Simulation summary

La₅MgTe₈ (space group I4̄, no. 82) was studied in r2SCAN+rVV10, where its plasma frequency equals 1.32 eV, its square root of the mean-square Fermi velocity equals 2.05 ×10⁵ m/s, its ρ_0λ product equals 59.5 ×10⁻¹⁶ Ω m², its minimum plasma frequency equals 1.20 eV, its largest principal value of ω_p equals 1.38 eV and its ρλ along the most favorable axis equals 55.0 ×10⁻¹⁶ Ω m².

Within r2SCAN, La₂PdAg (space group P2₁/m, no. 11) is found to have a plasma frequency of 3.57 eV, a square root of the mean-square Fermi velocity of 3.81 ×10⁵ m/s, a ρ_0λ product of 15.8 ×10⁻¹⁶ Ω m², a minimum plasma frequency of 3.08 eV, a largest principal value of ω_p of 3.85 eV and a ρλ along the most favorable axis of 13.5 ×10⁻¹⁶ Ω m².

Within r2SCAN, ScS (space group P63/mmc) is found to have a plasma frequency of 2.72 eV, a square root of the mean-square Fermi velocity of 3.51 ×10⁵ m/s, a ρ_0λ product of 27.8 ×10⁻¹⁶ Ω m², a minimum plasma frequency of 1.83 eV, a largest principal value of ω_p of 3.06 eV and a ρλ along the most favorable axis of 23.2 ×10⁻¹⁶ Ω m².

Within r2SCAN, La₂Zn₂Ge₃ (space group Cmcm, no. 63) is found to have a plasma frequency of 2.85 eV, a square root of the mean-square Fermi velocity of 3.82 ×10⁵ m/s, a ρ_0λ product of 27.8 ×10⁻¹⁶ Ω m², a minimum plasma frequency of 2.63 eV, a largest principal value of ω_p of 3.00 eV and a ρλ along the most favorable axis of 26.7 ×10⁻¹⁶ Ω m².

Within r2SCAN, LaGa2Al3 (space group C2/m) is found to have a plasma frequency of 4.59 eV, a square root of the mean-square Fermi velocity of 6.71 ×10⁵ m/s, a ρ_0λ product of 16.9 ×10⁻¹⁶ Ω m², a minimum plasma frequency of 2.59 eV, a largest principal value of ω_p of 5.33 eV and a ρλ along the most favorable axis of 12.8 ×10⁻¹⁶ Ω m².

Within r2SCAN, CuPuZrS₄ (space group Imma, no. 74) is found to have a plasma frequency of 0.73 eV, a square root of the mean-square Fermi velocity of 1.51 ×10⁵ m/s, a ρ_0λ product of 200 ×10⁻¹⁶ Ω m², a minimum plasma frequency of 0.67 eV, a largest principal value of ω_p of 0.81 eV and a ρλ along the most favorable axis of 176 ×10⁻¹⁶ Ω m².

La3GaI3 (space group I4132) was studied in r2SCAN+rVV10, where its plasma frequency equals 1.57 eV, its square root of the mean-square Fermi velocity equals 2.71 ×10⁵ m/s and its ρ_0λ product equals 57.8 ×10⁻¹⁶ Ω m².

Within r2SCAN, CrAs₃ (space group Im3̄, no. 204) is found to have a plasma frequency of 1.24 eV, a square root of the mean-square Fermi velocity of 3.14 ×10⁵ m/s, a ρ_0λ product of 123 ×10⁻¹⁶ Ω m² and a spin polarization of the current of -52 %.

CaRhSn (space group P4/nmm, no. 129) was studied in r2SCAN, where its plasma frequency equals 3.59 eV, its square root of the mean-square Fermi velocity equals 4.48 ×10⁵ m/s, its ρ_0λ product equals 17.9 ×10⁻¹⁶ Ω m², its minimum plasma frequency equals 3.25 eV, its largest principal value of ω_p equals 3.76 eV and its ρλ along the most favorable axis equals 16.1 ×10⁻¹⁶ Ω m².

Within r2SCAN, Ti₅RhZn₄ (space group P4/mmm, no. 123) is found to have a plasma frequency of 2.50 eV, a square root of the mean-square Fermi velocity of 2.63 ×10⁵ m/s, a ρ_0λ product of 22.1 ×10⁻¹⁶ Ω m², a minimum plasma frequency of 1.40 eV, a largest principal value of ω_p of 2.89 eV and a ρλ along the most favorable axis of 17.0 ×10⁻¹⁶ Ω m².

Hf₂TiNi₄Ge₄ (space group Immm, no. 71) was studied in r2SCAN, where its plasma frequency equals 1.95 eV, its square root of the mean-square Fermi velocity equals 2.62 ×10⁵ m/s, its ρ_0λ product equals 43.3 ×10⁻¹⁶ Ω m², its minimum plasma frequency equals 1.32 eV, its largest principal value of ω_p equals 2.33 eV and its ρλ along the most favorable axis equals 35.4 ×10⁻¹⁶ Ω m².

Within r2SCAN, Ba₃Pt₂Au (space group Cmmm, no. 65) is found to have a plasma frequency of 3.88 eV, a square root of the mean-square Fermi velocity of 7.04 ×10⁵ m/s, a ρ_0λ product of 23.5 ×10⁻¹⁶ Ω m², a minimum plasma frequency of 3.49 eV, a largest principal value of ω_p of 4.10 eV and a ρλ along the most favorable axis of 20.8 ×10⁻¹⁶ Ω m².

Sc₃Zr₂N₄ (space group C2/m, no. 12) was studied in r2SCAN, where its plasma frequency equals 2.88 eV, its square root of the mean-square Fermi velocity equals 3.86 ×10⁵ m/s, its ρ_0λ product equals 24.7 ×10⁻¹⁶ Ω m², its minimum plasma frequency equals 2.78 eV, its largest principal value of ω_p equals 2.93 eV and its ρλ along the most favorable axis equals 21.7 ×10⁻¹⁶ Ω m².

Within r2SCAN, V₃IrPt₂ (space group P4/mmm, no. 123) is found to have a plasma frequency of 4.38 eV, a square root of the mean-square Fermi velocity of 3.99 ×10⁵ m/s, a ρ_0λ product of 11.2 ×10⁻¹⁶ Ω m², a minimum plasma frequency of 3.85 eV, a largest principal value of ω_p of 4.62 eV and a ρλ along the most favorable axis of 10.1 ×10⁻¹⁶ Ω m².

Within r2SCAN, TbNiSn (space group Pnma) is found to have a plasma frequency of 3.41 eV, a square root of the mean-square Fermi velocity of 3.98 ×10⁵ m/s, a ρ_0λ product of 17.9 ×10⁻¹⁶ Ω m², a minimum plasma frequency of 2.96 eV, a largest principal value of ω_p of 4.12 eV and a ρλ along the most favorable axis of 11.8 ×10⁻¹⁶ Ω m².

Ca3Mg9Pd2 (space group Immm) was studied in r2SCAN, where its plasma frequency equals 4.86 eV, its square root of the mean-square Fermi velocity equals 6.40 ×10⁵ m/s, its ρ_0λ product equals 14.3 ×10⁻¹⁶ Ω m², its minimum plasma frequency equals 4.78 eV, its largest principal value of ω_p equals 5.01 eV and its ρλ along the most favorable axis equals 13.3 ×10⁻¹⁶ Ω m².